We ran DFT-r2SCAN on orthorhombic GaAlPSb (I212121) and found that its ΔHf is -0.36 eV atom⁻¹.
We ran PET-OMat-S (machine-learned potential) on B2NP (Pmc21) and found that its ΔHf is -0.40 eV atom⁻¹.
When YCu3AgZn2 (Fmm2) is calculated with DFT-r2SCAN, the ΔHf is -0.20 eV atom⁻¹.
When triclinic Al4S4IClBr2 (P1) is calculated with rVV10, the ΔHf is -1.29 eV atom⁻¹.
When rhombohedral ordered Zn0.75Cd0.25O2 (R-3) is calculated with WC (remark: doubtful: it includes the strain energy of another functional's geometry), the ΔHf is -0.71 eV atom⁻¹.
We ran PET-OMat-S (machine-learned potential) on cubic Ti2MoAl (Fm-3m) and found that its ΔHf is -0.32 eV atom⁻¹.
When rhombohedral MgSc2HfO6 (R3) is calculated with mBEEF, the ΔHf is -3.64 eV atom⁻¹.
When monoclinic In4N2S2Se (C2/m) is calculated with PET-OMat-S (machine-learned potential), the ΔHf is -0.12 eV atom⁻¹.
We ran AM05 on cubic BaSrSi (F-43m) and found that its ΔHf is -0.28 eV atom⁻¹.
We ran DFT-HSE06 on monoclinic InAlO3 (P21/m) and found that its ΔHf is -2.36 eV atom⁻¹.
When rhombohedral In7As2Bi5 (R3m) is calculated with DFT-r2SCAN, the ΔHf is -0.13 eV atom⁻¹.
We ran MACE-MPA-0 (machine-learned potential) on tetragonal LaInC (P4/nmm) (remark: doubtful: it relaxed to a cell whose proportions differ from the given one's by over 8%) and found that its ΔHf is 0.35 eV atom⁻¹.
We ran optB88-vdW on cubic VCu3 (Pm-3m) and found that its ΔHf is 0.24 eV atom⁻¹.
We ran AM05 on orthorhombic Ta4WMoRu2 (Amm2) (remark: doubtful: it includes the strain energy of another functional's geometry) and found that its ΔHf is -0.30 eV atom⁻¹.
We ran AM05 on rhombohedral RbCd4P2Bi (R-3m) (remark: doubtful: it includes the strain energy of another functional's geometry) and found that its ΔHf is -0.12 eV atom⁻¹.
When trigonal Pb2CdS2Se (P-3m1) is calculated with DFT-PBEsol, the ΔHf is -0.53 eV atom⁻¹.
When rhombohedral RbLi2Sb (R3m) is calculated with PET-OMat-S (machine-learned potential), the ΔHf is -0.54 eV atom⁻¹.
When β-Y2NCl3 is calculated with DFT-r2SCAN, the ΔHf is -2.47 eV atom⁻¹.
When orthorhombic IrPdGeSi (Pmn21) is calculated with BEEF-vdW, the ΔHf is -0.46 eV atom⁻¹.
We ran WC on ZnNi2Cu3 (P6/mmm) (remark: doubtful: it includes the strain energy of another functional's geometry) and found that its ΔHf is 0.14 eV atom⁻¹.
We ran TM on KTaF6 (R-3) and found that its ΔHf is -3.23 eV atom⁻¹.
We ran DFT-r2SCAN on tetragonal Li2BaSiS4 (I-42m) and found that its ΔHf is -1.62 eV atom⁻¹.
We ran rVV10 on triclinic As3PO4F4 (P1) and found that its ΔHf is -1.77 eV atom⁻¹.
When monoclinic ZnC4H4Se4 (C2) is calculated with MACE-MPA-0 (machine-learned potential), the ΔHf is 0.02 eV atom⁻¹.
When orthorhombic Ga6PSb5 (Pmm2) is calculated with DFT (LDA) (remark: doubtful: it includes the strain energy of another functional's geometry), the ΔHf is -0.16 eV atom⁻¹.
When rhombohedral Sr2Cu3Ge (R-3m) is calculated with optB88-vdW, the ΔHf is -0.19 eV atom⁻¹.
When tetragonal CuHf2P3 (P-4m2) is calculated with DFT-r2SCAN, the ΔHf is -0.85 eV atom⁻¹.
We ran DFT-r2SCAN on monoclinic Zn3CdHg2Se4Te2 (Cm) and found that its ΔHf is -0.52 eV atom⁻¹.
We ran PET-OMAD-S (machine-learned potential) on rhombohedral CdGa4As4S (R3m) and found that its ΔHf is -0.37 eV atom⁻¹.
When tetragonal Nb2NiSi2 (P4/mbm) is calculated with DFT-HSE06, the ΔHf is -0.61 eV atom⁻¹.
When hexagonal LuAuSi (P63mc) is calculated with rSCAN, the ΔHf is -0.81 eV atom⁻¹.
When trigonal Li2TeF6 (P-31m) is calculated with AM05, the ΔHf is -2.44 eV atom⁻¹.